First-principles data

Formula & Symmetry & Case & Functional & Remark & Result \\
\hline
LaTa2Fe3 & P4/mmm, No. 123 & - & LDA & - & computed VBM–CBM gap 0.00 eV \\
Sc4P2SeS & C2/c & - & r2SCAN+rVV10 & doubtful: it includes the strain energy of another functional's geometry & enthalpy of mixing ΔH_mix from the Pmmn end members Sc2PSe and Sc2PS 2.925 meV atom⁻¹ \\
Hf4Zr3N8 & C2/m & neutral B interstitial, 30-atom cell, from the pure elements & GAM & doubtful: it includes the strain energy of another functional's geometry & defect formation energy 2.20 eV \\
Pb2CdSn2S5 & C2/m & neutral Sn-on-Pb antisite, 30-atom cell, from the pure elements & TM & doubtful: it includes the strain energy of another functional's geometry & defect formation energy 0.36 eV \\
Sc3FeSi3 & C2/m, No. 12 & substitutional tantalum impurity at the scandium site (10-fold site), 1/18 substitution & PBEsol & - & density of states within about 0.4 eV of the Fermi energy 0.637 states/eV per atom \\
VPt2Se4Te2 & C2/m, No. 12 & substitutional sulfur impurity at the tellurium site, 1/6 substitution & r2SCAN+D3(BJ) & - & substitution energy E_sub -0.39 eV \\
TeS & P2_12_12_1, No. 19 & neutral sulfur monovacancy (site 1 of 2), 32-atom supercell & r2SCAN+D3(BJ) & - & mean radial displacement of the defect's first coordination shell (positive outward) -0.105 Å; maximum host-atom displacement 1.190 Å \\
Ni12Sn3Sb & P4/mmm, No. 123 & substitutional manganese impurity at the nickel site (site 2 of 5), 8.33% Mn doping & LDA & - & density of states within about 0.4 eV of the Fermi energy 0.777 states/eV per atom; spin polarization around the Fermi energy -2.33 %; total spin magnetic moment of the cell 2.688 μ_B; largest single-site spin moment (m_max) 3.158 μ_B \\
YB4 & P4/mbm & V substituting for Y, 1 in 8 & HSEsol & - & density of states within about 0.4 eV of the Fermi energy 0.115 states/eV per atom; spin polarization around the Fermi energy 16.01 %; total spin magnetic moment of the cell 1.945 μ_B; largest single-site spin moment (m_max) 2.306 μ_B \\
SrLa2Ag & P4mm, No. 99 & neutral strontium monovacancy, 32-atom supercell & PBEsol & - & density of states within about 0.4 eV of the Fermi energy 1.173 states/eV per atom \\
Zr4InSiC2 & P-6m2, No. 187 & neutral antisite zirconium on the indium sublattice, vs. pure elements, 32 atoms/cell & r2SCAN+D3(BJ)-ATM & - & defect formation energy 1.30 eV \\
Ti6Rh7Al16 & Fm-3m, No. 225 & substitutional vanadium impurity at the titanium site, 1/6 substitution & r²SCAN & - & density of states within about 0.4 eV of the Fermi energy 0.447 states/eV per atom \\
B11 TiAu & P4/nmm & Ag substituting for Au, 25% Ag & mBEEF & - & density of states within about 0.4 eV of the Fermi energy 0.550 states/eV per atom \\
SrPt2Zn4 & P4_2/mnm, No. 136 & neutral strontium self-interstitial, vs. pure elements, 28 atoms/cell & PBEsol & - & defect formation energy 3.21 eV \\
Ga4Al2PSb4As & P1, No. 1 & - & r²SCAN & - & cell volume per atom 26.3 Å³/atom \\
Pb7S4Se3 & P1 & As substituting for Se (site 2 of 3), 1 in 6 & r2SCAN+rVV10 & doubtful & substitution energy E_sub 1.69 eV \\
MoWFe6Si4 & I4/mmm, No. 139 & - & GAM & - & density of states within about 0.4 eV of the Fermi energy 0.653 states/eV per atom; enthalpy of mixing ΔH_mix from the P4/mmm end members WFe3Si2 and MoFe3Si2 0.174 meV atom⁻¹ \\
Zr4PdAg & P4/mmm & (101) surface, 12.6 Å film & HSE06 & - & workfunction 3.19 eV \\
Sc4PdIn3 & P4/mmm, No. 123 & (110) surface plane, 4.6 Å thick & r2SCAN+D3(BJ) & doubtful: it includes the strain energy of another functional's geometry & γ_surf 1.31 J/m² \\
LaZnNiGe2 & I-4m2, No. 119 & - & r²SCAN & - & density of states within about 0.4 eV of the Fermi energy 0.314 states/eV per atom \\
Ga3AlB4N8 & Cm, No. 8 & neutral nitrogen monovacancy (site 5 of 6), vs. pure elements, 32 atoms/cell & rVV10 & - & defect formation energy 2.20 eV \\
ZnIn2SnSb4 & I-42m, No. 121 & (100) surface plane, 16.0 Å thick & HSE06 & - & VBM depth below vacuum 5.19 eV \\
Ba3Cu2Fe2O5Se2 & I4/mmm, No. 139 & - & PBEsol & not the ground state & density of states within about 0.4 eV of the Fermi energy 0.393 states/eV per atom; spin polarization around the Fermi energy -22.03 %; largest single-site spin moment (m_max) 3.138 μ_B \\
Pb2Sn4S3Se3 & P-3m1 & (10-10) surface, 7.2 Å film & HSE12 & - & VBM depth below vacuum 5.23 eV \\
Fr2ZnTe2 & C2/c, No. 15 & neutral zinc monovacancy, 30-atom supercell & HISS & - & computed largest gap near E_F 1.556 eV; total spin magnetic moment of the cell 2 μ_B; largest single-site spin moment (m_max) 0.281 μ_B \\
Hf4MnRh3 & P4/mmm, No. 123 & (110) surface plane, 4.5 Å thick & PBEsol & - & total magnetic moment per atom 0.24 Bohr magnetons per atom \\
ScRhNiZn & F-43m, No. 216 & substitutional cobalt impurity at the nickel site, 1/8 substitution & optPBE-vdW & - & substitution energy E_sub 0.27 eV \\
AlB5P5As & Pm, No. 6 & neutral phosphorus monovacancy (site 2 of 5), 24-atom supercell & HSE06 & - & computed E_gap (HOMO-LUMO) 0.000 eV \\
MgCdS2 & Cm & (010) surface, 6.1 Å film & HSE06 & - & E_vac − E_CBM 3.26 eV \\
MnPtF6 & R-3, No. 148 & - & r²SCAN & not the ground state & largest single-site spin moment (m_max) 4.266 μ_B \\
CsCuC2 & P42/mmc & P substituting for C, 1 in 16 & HSE06 & - & computed largest gap near E_F 1.755 eV; computed E_gap (HOMO-LUMO) 0.851 eV; total spin magnetic moment of the cell 1 μ_B; largest single-site spin moment (m_max) 0.270 μ_B \\
Mg5Sb & Cmmm, No. 65 & (100) surface plane, 11.1 Å thick & PBEsol & - & γ_surf 0.66 J/m² \\